First-principles data

tetragonal Hf$_{4}$CB in I4$_{1}$md, tetragonal; DFT-r2SCAN; density of states within about 0.4 eV of the Fermi level 0.630 states/eV per atom
trigonal Hf$_{2}$WS$_{2}$Se$_{4}$ in P3m1, trigonal, +2.4% [1$\bar{1}$00] uniaxial strain; rev-vdW-DF2; calculated band gap 0.00 eV